{"formula": "β-Ga2O3", "case": "interstitial lithium paired with lithium incorporated on the gallium sublattice, charge 0, spin 1/2, on the Ga site with 4 O at a mean 1.84 Å, about C1 symmetry, nucleus: Li with 3 O at 1.79 to 1.95 Å, 1 Li at 2.24 Å and 1 Ga at 2.49 Å, part of the defect, 3.14 Å from the atom with the most spin", "xc": "DD-PBE0 on HSE06 geometries", "remark": "a lower, rearranged state exists", "isotropic hyperfine constant a(⁷Li) [MHz]": -0.04, "anisotropic ⁷Li hyperfine constant b (A∥ = a + 2b) [MHz]": 0.78, "net unpaired spin inside the atomic Voronoi polyhedron [electrons]": 0.000}
{"formula": "AlN", "case": "sulfur incorporated on the nitrogen sublattice paired with lithium incorporated on the aluminum sublattice, charge +2, spin 3/2, about C3v symmetry, nucleus: Li with 4 N at 2.05 to 2.19 Å, 1 S at 2.30 Å and 3 Al at 2.58 Å, part of the defect, 2.05 Å from the atom with the most spin", "xc": "r2SCAN on HSE06 geometries", "remark": "the ground state is unsure", "isotropic hyperfine constant a(⁷Li) [MHz]": 4.44, "anisotropic ⁷Li hyperfine constant b (A∥ = a + 2b) [MHz]": -1.71, "C_Q(⁷Li) [MHz]": 0.02, "net unpaired spin inside the atomic Voronoi polyhedron [electrons]": 0.092}
{"formula": "GaN", "case": "lithium incorporated on the gallium sublattice paired with arsenic incorporated on the nitrogen sublattice, charge -1, spin 1/2, about C3v symmetry, nucleus: Li with 3 N at 1.96 Å, 1 As at 2.39 Å and 3 Ga at 2.64 Å, part of the defect, 2.39 Å from the atom with the most spin", "xc": "DD-PBE0 on HSE06 geometries", "isotropic hyperfine constant a(⁷Li) [MHz]": -3.15, "anisotropic ⁷Li hyperfine constant b (A∥ = a + 2b) [MHz]": 1.98, "C_Q(⁷Li) [MHz]": -0.39, "net unpaired spin inside the atomic Voronoi polyhedron [electrons]": 0.041}
{"formula": "monoclinic HfO2", "sg": "P21/c", "case": "Ti on Hf's site next to interstitial Li, charge 0, spin 1/2, about C1 symmetry, nucleus: Li with 5 O at 1.86 to 2.10 Å, 1 Ti at 2.31 Å and 1 Hf at 2.66 Å, part of the defect, 2.31 Å from the atom with the most spin", "xc": "HSE06", "isotropic hyperfine constant a(⁷Li) [MHz]": 12.0, "anisotropic ⁷Li hyperfine constant b (A∥ = a + 2b) [MHz]": 3.53, "C_Q(⁷Li) [MHz]": -0.21, "asymmetry parameter η": 0.70, "net unpaired spin inside the atomic Voronoi polyhedron [electrons]": 0.033, "s-orbital spin population in the atom's PAW sphere [electrons]": 0.001}
{"formula": "InGaZnO4", "sg": "P2/m", "case": "zinc antisite on the gallium site paired with lithium incorporated on the zinc sublattice, Ga and Zn ordered in rows, charge -1, spin 1/2, about C1 symmetry, nucleus: Li with 4 O at 1.95 to 1.99 Å, part of the defect, 1.95 Å from the atom with the most spin", "xc": "HSE06", "isotropic hyperfine constant a(⁷Li) [MHz]": -3.56, "anisotropic ⁷Li hyperfine constant b (A∥ = a + 2b) [MHz]": 2.95, "C_Q(⁷Li) [MHz]": -0.07, "net unpaired spin inside the atomic Voronoi polyhedron [electrons]": -0.005, "integrated p spin density inside the atomic PAW sphere [electrons]": -0.001}